First-principles data

compound  space group  system  theory  remark  electron-wind coefficient K, the wind's effective charge times the resistivity (negative if pushed along the electron flow) (current along the jump) [μΩ cm]
ZrSi  Cmcm  jump of one host Si atom into a neighboring Si vacancy, 2.44 Å jump with fractional vector 0, -0.16, -0.5  PBEsol + a wind-force scattering model  the same calculation in r2SCAN missed its lab check; its sign is often wrong in transition metals  -94
columbium  Im-3m, #229  Sb solute–vacancy exchange jump into a neighboring Nb site, jump vector (0.5, 0.5, 0.5) in fractional coordinates, jump length 2.86 Å  LAK + a wind-force scattering model  the same calculation in r2SCAN missed its lab check; its sign is often wrong in transition metals  95